Calculated properties

SevenNet-l3i5 (machine-learned potential) run on Sr3Si2P4 (C2/c), on the lattice of Sr3Si2As4 finished: softest optical mode frequency at q = 0 (negative if unstable) = 34.62 1/cm
MACE-MPA-0 (machine-learned potential) run on scandium orthoaluminate (R3c, #161), at 2 GPa finished: softest optical mode frequency at q = 0 (negative if unstable) = 228.5 1/cm
MACE-MPA-0 (machine-learned potential) run on ordered Sn₀.₁₂₅Si₀.₈₇₅ (P4̄3m, #215), +0.5% (001) biaxial strain finished: softest optical mode frequency at q = 0 (negative if unstable) = 106.0 1/cm
SevenNet-l3i5 (machine-learned potential) run on Sr₂SnPbO₆ (P4/mmm, #123) finished: softest optical mode frequency at q = 0 (negative if unstable) = -99.10 1/cm
MACE-MPA-0 (machine-learned potential) run on silicon(IV) selenide (I4̄2d, #122) finished: softest optical mode frequency at q = 0 (negative if unstable) = 58.98 1/cm
r²SCAN run on AuTlTe₂ (I4̄m2, #119), -2.25% equibiaxial strain in (001), other strain components zero finished: softest optical mode frequency at q = 0 (negative if unstable) = 38.17 1/cm
PET-OMat-S (machine-learned potential) run on ordered SnS₀.₅Se₀.₅ (R3̄m, #166) finished: softest optical mode frequency at q = 0 (negative if unstable) = -41.96 1/cm
PET-OMAD-S (machine-learned potential) run on Ga₅Al₃N₃As₅ (P3m1, #156) finished: softest optical mode frequency at q = 0 (negative if unstable) = 33.01 1/cm
GGA-PBEsol run on rutile TiO2 (P42/mnm), +1% biaxial strain in the (001) plane, other dimensions held (remark: doubtful: two programs disagree under PBEsol) finished: softest optical mode frequency at q = 0 (negative if unstable) = -77.35 1/cm
BLYP run on SrZrN₂ (R3̄m, #166), -2.4% equibiaxial strain in (0001), other strain components zero finished: softest optical mode frequency at q = 0 (negative if unstable) = 82.79 1/cm
r²SCAN run on LiAg₂Ge (Fm3̄m, #225), lattice parameters set to LiAg₂In values finished: softest optical mode frequency at q = 0 (negative if unstable) = 64.50 1/cm
GGA-PBEsol run on CdHgSSe (P3m1, #156), +1.6% [0001] uniaxial strain, lateral dimensions fixed finished: softest optical mode frequency at q = 0 (negative if unstable) = 28.19 1/cm
GGA-PBEsol run on niobium monoarsenide (I4₁md, #109), -1.2% (001) biaxial strain finished: softest optical mode frequency at q = 0 (negative if unstable) = 150.9 1/cm
GGA-PBEsol run on wurtzite cadmium(II) selenide, uniaxial [0001] strain of +1.5% finished: softest optical mode frequency at q = 0 (negative if unstable) = 33.98 1/cm
PET-OMat-S (machine-learned potential) run on Y₂InN₃ (P3̄m1, #164) finished: softest optical mode frequency at q = 0 (negative if unstable) = 62.25 1/cm
DFT-LDA run on Al3As2Sb (Imm2) finished: softest optical mode frequency at q = 0 (negative if unstable) = 75.58 1/cm
GGA-PBEsol run on GaAl2As3 (P3m1), +1.5% biaxial strain in the (0001) plane finished: softest optical mode frequency at q = 0 (negative if unstable) = 58.91 1/cm
MACE-MPA-0 (machine-learned potential) run on SrPbHf2O6 (Pmm2) finished: softest optical mode frequency at q = 0 (negative if unstable) = 38.17 1/cm
PBE+D3(BJ) run on cadmium(II) chloride (P6₃mc, #186), lattice parameters set to CdBr₂ values finished: softest optical mode frequency at q = 0 (negative if unstable) = 13.93 1/cm, ε_∞ (isotropic average) = 3.144, direction-averaged n(0) = 1.773, refractive index difference n_e − n_o = -0.255 [expt.: unstrained CdCl2 (R-3m): refractive index 1.714 (at 589 nm, least principal value)]
GGA-PBE run on Al₃Te₄ (Fd3̄m, #227) finished: softest optical mode frequency at q = 0 (negative if unstable) = 57.79 1/cm
GFN1-xTB (tight binding) run on nickel disilicide (Fm3̄m, #225), uniaxial [110] strain of -0.75% finished: softest optical mode frequency at q = 0 (negative if unstable) = 144.9 1/cm
SevenNet-l3i5 (machine-learned potential) run on TaVTe₂ (R3̄m, #166) (remark: doubtful: it relaxed to a cell whose proportions differ from the given one's by over 8%) finished: softest optical mode frequency at q = 0 (negative if unstable) = 86.71 1/cm
PET-MAD-S 1.6 (machine-learned potential) run on SrCaPBr (P4/mmm, #123) finished: softest optical mode frequency at q = 0 (negative if unstable) = 74.45 1/cm
optB88-vdW run on tetragonal thallium indium selenide finished: softest optical mode frequency at q = 0 (negative if unstable) = 15.08 1/cm
SevenNet-l3i5 (machine-learned potential) run on GeSn2N4 (P21/m) finished: softest optical mode frequency at q = 0 (negative if unstable) = 63.11 1/cm
DFT-LDA run on Li2SiO3 (Cmc21), -1.6% biaxial strain in the (100) plane finished: softest optical mode frequency at q = 0 (negative if unstable) = 212.2 1/cm, ε_∞ (isotropic average) = 2.757, direction-averaged n(0) = 1.661 [expt.: unstrained Li2SiO3 (Cmc21): refractive index 1.584 (at 589 nm, least principal value)]
MACE-MPA-0 (machine-learned potential) run on Ca₂RhO₄ (Cmce, #64) finished: softest optical mode frequency at q = 0 (negative if unstable) = -111.9 1/cm
GGA-PBE run on SbInS2Te (Imm2) finished: softest optical mode frequency at q = 0 (negative if unstable) = -139.4 1/cm
GFN1-xTB (tight binding) run on ordered Si₀.₅Sn₀.₅ (Pmma, #51) finished: softest optical mode frequency at q = 0 (negative if unstable) = 15.82 1/cm
MACE-MPA-0 (machine-learned potential) run on Fe₄CoPt₂Ni (R3m, #160) finished: softest optical mode frequency at q = 0 (negative if unstable) = 58.01 1/cm
r2SCAN+rVV10 run on ZrPdS₄ (P2/m, #10), +2.4% (100) biaxial strain finished: softest optical mode frequency at q = 0 (negative if unstable) = -63.33 1/cm
MACE-MPA-0 (machine-learned potential) run on Sn₂PbZrO₆ (Fm3̄m, #225) finished: softest optical mode frequency at q = 0 (negative if unstable) = -231.9 1/cm